Computed values

Compound; Symmetry; Method; Remark; Energy of mixing from LiCd2ScTe4 and LiMg2ScTe4 in the I-42m structure [meV/atom]
LiMgCdScTe4; C2; HSE06; doubtful: it includes the strain energy of another functional's geometry; 0.135